Within DFT-r2SCAN, Mg2Fe3Sn (R-3m) is found to have a mean Bader charge (Mg) of 1.55 e, a mean Bader charge (Fe) of -0.66 e and a mean Bader charge (Sn) of -1.10 e.
Y2Ir5P2 (P4/mmm) was studied in DFT-r2SCAN, where its field gradient Vzz (P) equals 5.04 ×10²¹ V/m² and its field gradient's asymmetry (P) equals 0.00.
Within r²SCAN+rVV10, K2P3 (Fmmm) is found to have an electron density of states mass of 0.78 m_e, an effective density of conduction states at 300 K of 1.7e+19 per cm³, a distance to the next conduction band of 0.30 eV, a hole mass of 0.77 m_e, a hole density of states mass of 0.85 m_e and an effective density of valence states at 300 K of 2e+19 per cm³.
Zr4Si3Sb5 (P-4m2) was studied in DFT-r2SCAN, where its states at Fermi level with spin-orbit coupling equals 0.30 per eV per atom.